{"formula": "Ru(0001), with a quarter layer of O in hcp hollows (2×2)", "case": "band of the symmetric In-C stretch of CH3 bonded to In (one mode per cell) at the reacting site after the step InMe3 → InMe2* + Me*, 1.0 nm² cell", "xc": "rev-vdW-DF2", "remark": "such values missed their lab check in r2SCAN+rVV10; the product may have lower forms", "wave number (harmonic) [cm^-1]": 456}
{"formula": "reaction Co(Me-amd)2(g) + 2 Al(CH3)3(g) → Co(s) + 2 Al(Me-amd)(CH3)2(g) + C2H6(g)", "case": "Me-amd: N,N'-dimethylacetamidinate", "xc": "rev-vdW-DF2", "remark": "this method missed its lab check, putting depositions too far uphill", "electronic reaction energy ΔE_r [eV]": -4.77, "ΔG at 200 °C with each gas at 1 bar [eV]": -4.23, "ΔG at 300 °C with each gas at 1 bar [eV]": -4.15, "ΔG at 400 °C with each gas at 1 bar [eV]": -4.06}
{"formula": "amorphous oxide of Ga and Zn in the atomic ratio 2:1", "case": "Ga atom (bonded to 4 O; 3.71 Å from the defect) at interstitial H (charge -1; as H on metal; nearest metals Ga at 1.6 Å, Zn at 2.1 Å, Zn at 2.8 Å, Ga at 2.9 Å and Zn at 3.5 Å)", "xc": "r²SCAN", "remark": "such values missed their lab check; a learned potential made the glass; usually not the lowest form at this charge; includes a lasting rearrangement of the glass", "⁷¹Ga QCC (C_Q) [MHz]": 19.5, "quadrupole asymmetry parameter η": 0.67}
{"formula": "unterminated amorphous HfO2", "case": "recoil ejection of O from the surface, O atom 1.21 Å below the topmost atom, with 3 O-Hf bonds to the surface, 11.13 eV recoil along the outward surface normal, 1.19 nm² cell, 0 K, single trajectory", "xc": "r²SCAN molecular dynamics", "remark": "a learned potential made the glass", "restoring force on the oxygen atom at t = 4.74 fs [eV/Å]": 4.74, "restoring force on the oxygen atom at t = 10.08 fs [eV/Å]": 6.00, "restoring force on the oxygen atom at t = 15.48 fs [eV/Å]": 5.30, "restoring force on the oxygen atom at t = 23.62 fs [eV/Å]": 2.59, "restoring force on the oxygen atom at t = 34.92 fs [eV/Å]": 1.27, "restoring force on the oxygen atom at t = 45.81 fs [eV/Å]": 0.92}
{"formula": "alpha-quartz SiO2", "sg": "P3_221", "case": "complex of a Mg atom occupying a Si lattice site and a K interstitial, ground-state configuration in each charge state", "xc": "DD-r²SCAN", "remark": "depends on the cell's size; not checked against measurements", "relaxation volume in charge state -1 with the Fermi level at the valence band maximum [Å³]": 57.6, "relaxation volume in charge state -1 with the Fermi level at the conduction band minimum [Å³]": 36.9, "slope of defect formation energy vs. (001) biaxial tensile strain, charge state -1, Fermi level at VBM [meV/%]": -272, "dE_f/dε for uniaxial stress ∥ [100] (ε > 0 in tension, q = -1, E_F = E_VBM, min. over orientations) [meV/%]": -164, "max. dE_f/dε over orientations (uniaxial stress ∥ [100], tensile ε > 0, q = -1, E_F = E_VBM) [meV/%]": -38}
{"formula": "gas-phase reaction CoCp2 + Si(NH2)4 → Co(NH2)Cp + Si(NH2)3(cyclo[CHCHCHCHCH])", "case": "second reactant: a molecular model of an amino group; surface modeled: silicon nitride", "xc": "ωB97X-D3(BJ)", "remark": "another of the model's groups binds in the highest saddle, which may lie too low", "transition-state entropy at 298 K and 1 bar (relative to the separated reactants, doublet path) [J/(mol K)]": -187.5, "zero-point contribution to the transition-state enthalpy (relative to the separated reactants, doublet path) [kJ/mol]": 13.6}
{"formula": "W(CH3)6* → W(CH2)(CH3)5* + H* on the Si-terminated tetragonal WSi2(112) surface with 4.8 CH3/nm² preadsorbed", "case": "periodic surface cell of 1.24 square nanometres", "xc": "harmonic transition-state theory on rev-vdW-DF2", "remark": "this method missed its lab check on clean surfaces' barriers; a lower path, on which other bonds change too, may exist; may be too fast, as any rise to the separated fragments isn't counted", "log10 of the forward rate constant in s⁻¹ at 200 °C": -10.0, "log10 of the forward rate constant in s⁻¹ at 300 °C": -6.0, "log10 of the forward rate constant in s⁻¹ at 400 °C": -3.1, "log10(reaction probability per collision from the gas) at 300 °C, site blocking by the layer ignored": -20.0}
{"formula": "amorphous Ta2O5 with 4.7 OH groups/nm²", "case": "Ta atom (in C6H19N3OTa; bonded to 3 N and O, and to 2 O of the surface) of the adsorbed product of the step O-Ta(NMe2)4* + H2O → O-Ta(NMe2)3(OH)* + HNMe2 (earlier: Ta(NMe2)5 binds at O-H and loses NMe2 as HNMe2), coverage 0.79 × 10¹⁴ cm⁻²", "xc": "PBEsol ΔSCF on r²SCAN+rVV10 geometries", "remark": "not checked against measurements; one small patch, and a learned potential made the glass; the surface is metastable, as it has a lower form; the product may have lower forms; less sure for a transition metal in a compound", "Ta 4f7/2 CLS relative to Ta with 5 N neighbors in gaseous Ta(N(CH3)2)5 [eV]": 0.37}
{"formula": "Ge4SeS3", "sg": "P-1", "case": "Br atom occupying a Se lattice site, chemically ordered alloy", "xc": "HSE", "remark": "this method missed its lab check", "(1+/1-) thermodynamic transition level above the valence band edge [eV]": 1.48, "(1+/1-) thermodynamic transition level below the conduction band edge [eV]": 0.15}
{"formula": "initially bare ZrN(100) after substitution of 2.4 N/nm² by O", "case": "removal of one surface atom as NO(g), in-plane supercell area: 0.84 nm2", "xc": "rev-vdW-DF2//r²SCAN+rVV10", "remark": "not checked against measurements; an upper bound", "removal energy at the easiest site found, with any ligands taken from the surface [eV]": 10.20}
{"formula": "fluorinated monoclinic ZrO2(-111), with 18.0 F per nm²", "case": "reaction Zr* + 4 F* + 2 Hhfac(g) → Zr vacancy + ZrF2(hfac)2(g) + 2 HF(g) at a top Zr atom (originally bonded to 6 F; already out on the surface, 6.4 Å from its lattice site), in a rebuilt form of the surface, 1.33 nm² cell", "xc": "r²SCAN+rVV10", "remark": "this method missed its lab check on which materials etch; the last uptake includes an O atom's return to its site; the surface has many rebuilt forms, and lower ones may exist; the surface is metastable, as it has a lower form", "energy change of the overall reaction per etched atom [eV]": 2.11}
{"formula": "GaN(10-10), with one NH2 on each top Ga and one H on each top N", "case": "reaction N-H* + InMe3 → N-InMe2* + CH4 (first ligand exchange), 0.99 nm² cell", "xc": "HSE06-D3(BJ)//r²SCAN+rVV10", "remark": "not checked against measurements", "energy of adsorption of the unreacted species (exothermic taken as negative) [eV]": -1.20, "reaction energy after byproduct desorption, relative to the separated reactants [eV]": -1.18, "energy of the separated products relative to the separated reactants for the best site identified [eV]": -1.95, "pre-desorption reaction energy E_rxn (vs. separated reactants) [eV]": -1.43, "E_des of the gas-phase product [eV]": 0.24}
{"formula": "gaseous InCl(NH3)", "case": "name: amminechloroindium", "xc": "binary-encounter-Bethe (BEB) theory on G0W0 levels//ωB97X-D3(BJ)", "remark": "not checked against measurements", "Maxwellian electron-impact ionization rate coefficient at T_e = 2 eV [m³/s]": 6.2e-16, "Maxwellian electron-impact ionization rate coefficient at T_e = 3 eV [m³/s]": 4.1e-15, "Maxwellian electron-impact ionization rate coefficient at T_e = 5 eV [m³/s]": 2.2e-14, "Maxwellian electron-impact ionization rate coefficient at T_e = 10 eV [m³/s]": 9.7e-14}
{"formula": "zinc blende GaAs", "case": "complex of antisite Ga on the As sublattice and a Si atom occupying an As lattice site, charge 0, spin 1/2, about C1 symmetry, nucleus: As with 4 Ga at 2.46 to 2.48 Å, 3.82 Å from the atom with the most spin", "xc": "HSE", "remark": "sensitive to the k-mesh; the isotropic part lacks core polarization; in a test radical the isotropic part was over 25% off the all-electron value", "⁷⁵As isotropic hfcc [MHz]": 24.6, "⁷⁵As anisotropic HFCC (A∥ − A_iso)/2 [MHz]": 14.7}
{"formula": "Si(100)-2×1 with the dangling bond of every dimer atom saturated by one H", "case": "etch step (*Si)2(*SiH)SiI + HI(g) → (*Si)(*SiH)SiI2 + *SiH (HI breaking the Si-Si back bond), lateral cell size: 1.18 nm²", "xc": "transition-state theory on RPBE//r²SCAN+rVV10", "remark": "r2SCAN+rVV10 missed its lab check on barriers; a lower path may exist", "log10 of the elementary-step rate per free surface site in s⁻¹ from the gas at p = 1 Torr and T = 25 °C": -30.2, "log10 of the elementary-step rate per free surface site in s⁻¹ from the gas at p = 1 Torr and T = 250 °C": -16.0, "log10 of the elementary-step rate per free surface site in s⁻¹ from the gas at p = 1 Torr and T = 600 °C": -8.4}
{"formula": "H2O* + Cl* → HCl* + OH* on Ir(111) (7.8 Cl/nm² precoverage)", "case": "periodic surface cell of 1.03 square nanometres", "xc": "r²SCAN+rVV10//rev-vdW-DF2", "remark": "the same calculation in rev-vdW-DF2 missed its lab check on clean surfaces' barriers; the layer rearranges into a higher form than its reference, and a lower one may exist; the barrier may be too high, as the path starts above the reactants' lowest state; the search may have missed a lower arrangement of the layer", "activation energy E_a (reference: reactants adsorbed separately) [eV]": 1.48, "E_a of the reverse step, with the products adsorbed apart as the reference [eV]": 0.14}
{"formula": "bare Mo(110)", "case": "surface Mo atom (bonded to 10 Mo, and to N of the adsorbate; 0.1 Å above the adsorbate-free surface's top heavy atom) beside intact adsorbed SiH3(NEt2), coverage 0.89 per nm²", "xc": "r²SCAN ΔSCF on r²SCAN+rVV10 geometries", "remark": "its lab check passed, but had no case like this; at best metastable, as a reacted form is lower", "Mo 3d5/2 binding energy (referenced to the Fermi level, calibrated to one measured line) [eV]": 227.84, "Mo 3d5/2 CLS relative to the substrate component [eV]": -0.06, "Mo 3d5/2 core-level shift excluding final-state screening, relative to the same line of the substrate [eV]": 0.09, "core-hole screening contribution to the Mo 3d5/2 BE shift relative to the substrate signal [eV]": -0.15}
{"formula": "amorphous In-Ga-Zn oxide (In:Ga:Zn = 1:2:1)", "case": "In atom (bonded to 5 O at 2.07 to 2.39 Å), defect-free, quenched sample 6", "xc": "HSE06 on r²SCAN geometries", "remark": "such values missed their lab check, which had only other elements; a learned potential made the glass", "¹¹⁵In C_Q [MHz]": 194}
{"formula": "parallel-aligned GaS homobilayer with AbbA-BccB stacking order", "case": "anion sites in capitals, lowest plane first, at a biaxial strain of -2%", "xc": "rev-vdW-DF2", "remark": "not checked against measurements", "VBM relative to the vacuum level above [eV]": -6.271, "conduction-band minimum (CBM) measured from the upper-surface vacuum level [eV]": -4.024}
{"formula": "ligand redistribution Sn(CH3)4(g) + Si2H6(g) → SnH(CH3)3(g) + CH3SiH2SiH3(g)", "xc": "PW6B95-D3(BJ)//ωB97X-D3(BJ)", "remark": "not checked against measurements", "ΔH‡ (298 K, singlet path, vs. separated reactants) [kJ mol⁻¹]": 231.5}
{"formula": "amorphous 1:3:6 indium-gallium-zinc oxide", "case": "O atom (bonded to 2 Ga and 2 Zn; 3.44 Å from the defect) at an O vacancy (charge 0; the missing O was bonded to 1 Ga and 3 Zn; nearest metals Ga at 1.6 Å, Zn at 1.7 Å, Zn at 1.8 Å, Zn at 2.7 Å and Zn at 3.0 Å)", "xc": "r²SCAN", "remark": "such values missed their lab check; a learned potential made the glass", "¹⁷O C_Q [MHz]": 2.09, "quadrupole asymmetry parameter η": 0.38}
{"formula": "NiSi", "sg": "Pnma", "case": "Os atom occupying a Si lattice site, chemical-potential range limited by precipitation of the pure elements or by vacancies forming spontaneously, without other compounds as competing phases", "xc": "RPBE on r²SCAN geometries", "remark": "not checked against measurements", "Os impurity formation energy in the Ni-rich limit, referenced to bulk Os [eV]": 2.03, "Os impurity formation energy in the Si-rich limit, referenced to bulk Os [eV]": 2.96}
{"formula": "reaction Si2Cl6* → 2 SiCl3* on Si-terminated tetragonal MoSi2(112) precovered with 3.0 (Cp) per nm²", "case": "periodic surface cell of 1.65 square nanometres", "xc": "rev-vdW-DF2", "remark": "the surface itself rearranges; the layer rearranges into a higher form than its reference, and a lower one may exist; the search may have missed a lower arrangement of the layer; DFT didn't follow the whole path; further bonds break past the saddle", "Si–Si distance at the transition state (breaking bond) [Å]": 2.85, "imaginary frequency of the transition state (magnitude, rigid slab) [cm^-1]": 46, "net atomic Bader charges summed over the adsorbate in the transition state [e]": -1.05, "ΔZPE‡ (forward) [eV]": -0.05}
{"formula": "HF2⁻/NH4⁺-driven aqueous cleavage of the Si-N bond in the SiO_xN_y model cluster Si(OSiH3)3-NHSiH3", "case": "3 additional explicit water molecules, 1 M preassociated etchant, associative pathway", "xc": "LC-ωPBE-D3(BJ)/SMD//B3LYP-D4", "remark": "this method missed its lab check; ωB97M-V's Si-N barriers are far below those from measured etch rates", "ΔG‡ at 25 °C (maximum rise in G from the reactants or any prior minimum) [kJ mol⁻¹]": 53.4, "log10(k_Eyring/s⁻¹) per bond at 25 °C with 1 mol/L pre-associated etchant": 3.4}
{"formula": "vitreous GeO2", "case": "reaction Ge-O + NH3 → Ge-NH2 + H-O of one molecule with one Ge-O bond, lowest located in a site search for this bond type", "xc": "PBE0-D3(BJ) on r²SCAN+rVV10 geometries", "remark": "the same calculation in r2SCAN+rVV10 missed its lab check on reaction energies; a learned potential made the glass", "energy of the product minus that of the free molecule plus the empty glass [eV]": -0.80}
{"formula": "splitting of COH* into OH* + C* on Si-terminated HfSi(210) (b < c < a axis setting)", "xc": "RPBE//rev-vdW-DF2", "barrier height from the adsorbed reactant to the transition state [eV]": 0.63}
{"formula": "N penetration TS at IrAl(110) (Al/Ir-terminated)", "case": "the weakest-bound atom of a 5.9 N atoms/nm² adlayer (3 per cell), others kept on the surface, between its most stable site within 2.15 Å below the surface and that 2.15–4.3 Å deep", "xc": "rev-vdW-DF2", "remark": "the layer reconstructs the surface, and other reconstructions may be lower", "largest atomic displacement in the host lattice caused by all the cell's nitrogen atoms together [Å]": 0.75, "total host strain energy E_strain from all N atoms in the cell [eV]": 2.65}
{"formula": "InAlP2", "sg": "P-4m2", "case": "Mo atom occupying an In lattice site", "xc": "DD-RSH-CAM", "d_NN(Mo–P) at q = +1 [Å]": 2.39, "off-centre displacement of the Mo atom at charge +1 [Å]": 0.02, "d_NN(Mo–P) at q = 0 [Å]": 2.43, "off-centre displacement of the Mo atom at charge 0 [Å]": 0.03, "d_NN(Mo–P) at q = -1 [Å]": 2.45, "off-centre displacement of the Mo atom at charge -1 [Å]": 0.02}
{"formula": "wz-AlN:Sr,Ge with 12.5% Sr and 12.5% Ge as percentages of all cation sites", "case": "zero stress, single Al36Sr6Ge6N48 SQS, homogeneous polarization switching via the nonpolar h-BN-like phase", "xc": "GGA-PBEsol", "remark": "not checked against measurements", "activation barrier for ferroelectric switching [meV per formula unit]": 291.5, "energy difference between the reversed and initial states at fixed dopant positions [meV per formula unit]": -11.0, "P_s = ΔP/2 along the c axis [μC/cm²]": 126.2}
{"formula": "hydroxylated bixbyite In2O3(111), with 3.4 bridging OH per nm²", "case": "reaction O-SnI3* + H2O → O-SnI2(OH)* + HI (co-reactant's ligand exchange; following O-H* + SnI4 → O-SnI3* + HI; the grafted Sn is bonded to one O and one OH of the surface), 1.78 nm² cell", "xc": "r²SCAN+rVV10", "d(H–I) at the TS (bond formed) [Å]": 1.63, "d(Sn–O) at the TS (bond formed) [Å]": 2.01, "TS bond length of the O–H bond that is cleaved [Å]": 2.20, "TS bond length of the Sn–I bond that is cleaved [Å]": 5.07, "lower bound on the imaginary mode frequency at the first-order saddle point [cm^-1]": 24}
{"formula": "amorphous 2:2:1 indium-gallium-zinc oxide", "case": "O atom (bonded to 3 In and 1 Ga; 3.31 Å from the defect) at interstitial H (charge -1; as a hydroxyl; nearest metals In at 2.6 Å, Ga at 2.7 Å, In at 2.8 Å, Ga at 2.8 Å and In at 2.8 Å)", "xc": "r²SCAN", "remark": "not checked against measurements; a learned potential made the glass; metals trap two of the electrons, and in HSE06 such forms are almost never as stable as charge +1; includes a lasting rearrangement of the glass; without the cell's charged background, about 0.2 eV higher per unit of positive charge; with the core hole its sign may differ", "initial-state chemical shift of the O 1s binding energy from its mean in the defect-free film [eV]": 0.40, "initial-state O 1s core-level binding energy shift relative to the same atom in the defect-free structure [eV]": 0.12}
{"formula": "clean (0001) face of Al2O3 in the alpha phase", "case": "F atom (bonded to Ti, and to Al of the surface; one of 3 alike) of intact adsorbed TiF4, coverage 0.73 × 10¹⁴ cm⁻²", "xc": "HSE06 ΔSCF on r²SCAN+rVV10 geometries", "remark": "not checked against measurements; partly dissociated, with a bond stretched by over 18%", "F 1s XPS chemical shift referenced to the F atom bonded to Ti in the free TiF4 molecule [eV]": -1.69}